the ligand-exchange equilibrium [MoF2(OH)2(H2O)2] + HF ⇌ [MoF3(OH)(H2O)2] + H2O in water was studied in r²SCAN-D4/SMD//B3LYP-D4 with no outer waters (remark: not checked against measurements, and ωB97M-V/SMD's mean absolute error on binding constants is 8.1 log units), where its logarithmic equilibrium constant log K at 25 °C equals 6.6. Within transition-state theory on optB88-vdW//r²SCAN+rVV10, tetrakis(dimethylamido)hafnium adsorbed on a full inhibitor layer of (dimethylamino)trimethylsilane (bound by SiMe3(NMe2) → SiC5H14N* + ½ H2; 2.0 per nm²) on pristine W(110) (cell footprint 1.48 nm², gas pressure set to 10 Pa) (remark: not checked against measurements; with estimated vibrations) is found to have a base-10 logarithm of the equilibrium fractional coverage of the intact adsorbate at 250 °C, without reactions of -7.5. An O atom (bonded to 3 In; to 4 In without the defect; 2.04 Å from the defect) at interstitial H (charge -1; as a hydroxyl; nearest metals In at 2.6 Å, In at 2.7 Å, In at 3.0 Å, In at 3.1 Å and In at 3.2 Å) in amorphous form of In2O3 was studied in DFT-r2SCAN (remark: not checked against measurements; a learned potential made the glass; it may ionize in a larger cell; metals trap two of the electrons, and in HSE06 such forms are almost never as stable as charge +1; includes a lasting rearrangement of the glass; without the cell's charged background, about 0.2 eV higher per unit of positive charge; with the core hole its sign may differ), where its O 1s XPS binding energy shift (initial-state approximation) referenced to the mean of all O sites in the defect-free film equals -0.38 eV and its initial-state ΔBE(O 1s) vs. the same atom without the defect equals -0.83 eV. Within optB88-vdW//r²SCAN+rVV10, the reaction Zr(NMe2)4 → C8H23N4Zr* + H* (by C-H scission; Zr(NMe2)4 = tetrakis(dimethylamido)zirconium) at a full inhibitor layer of acetic acid (bound by AcOH → C2H3O2* + ½ H2; 6.7 per nm²), less one molecule per cell, on pristine Cu(111) (A = 1.48 nm² per cell) (remark: not checked against measurements; the inhibitors move aside, over an unknown barrier) is found to have a reaction energy from the separated reactants to the adsorbed products of -1.28 eV. N_O in amorphous In-Ga-Zn-O (In:Ga:Zn = 3:1:2) (on a threefold O site with In neighbors at 2.07, 2.13 and 2.15 Å in the pristine host, Fermi energy at the conduction band edge, with respect to ½N2 and ½O2) was studied in DD-PBE0 (remark: a learned potential made the glass; not checked against measurements, and a related check on crystals missed; a single hole may be bound too weakly; one site in one model), where its defect formation energy, q = 0 equals 4.59 eV. Within rev-vdW-DF2, a single Mo adatom on a free monolayer of MoS2, with one top S in 16 missing (unreacted adsorbed state) (remark: the same calculation in r2SCAN+rVV10 missed its lab check) is found to have an E_bind vs. free atom (> 0 if bound) of 4.23 eV. Within DFT-PBEsol, a 5-atom Ir cluster on bare TiC(100) (unreacted with the surface) (remark: the same calculation in r2SCAN+rVV10 missed its lab check; a larger cell may hold a lower, longer shape; rests on an intact structure that is metastable against reacting with the surface) is found to have an energy of the heaped or upright form less the flat-lying form of 0.37 eV. Within rev-vdW-DF2, RuH2(PF3)2(ads) → RuH2(PF3)(ads) + PF3(ads) on Ru(0001) (remark: this method missed its lab check; a ligand is bound by another atom than usual; an earlier saddle may be higher) is found to have an E_TS − E_IS, with the adsorbed reactant as initial state of 0.45 eV.